First-principles data

According to DFT-PBEsol, a neutral vacant C site (next to 4 Nb and 2 Ta) in TaNb3C2 (space group Pmn2_1, #31) (calculated in a cell of 24 atoms) has a DOS within ~0.4 eV of EF of 0.549 states/eV per atom.